With DFT (PBEsol), we obtain for beta-HNb a square-wire resistivity ρ (w = 8 nm, T = 300 K) of 19.9 μΩ cm and a weight resistivity due to phonon scattering (T = 300 K) of 67.0 μΩ cm g/cm³.

With HSE06 hybrid DFT, we obtain for CaLiSb in Pnma, #62 a computed Eg of 1.2 eV.

With r2SCAN meta-GGA, we obtain for AlNaSSe in C2/c, #15 an ε∞ (r2SCAN) of 4.14.

As measured, BaO3Ti (tetragonal, P4mm) has a band gap of 3.3 eV. With r2SCAN meta-GGA, we obtain for BaO3Ti in P63mc, #186 a computed Eg of 2.5 eV.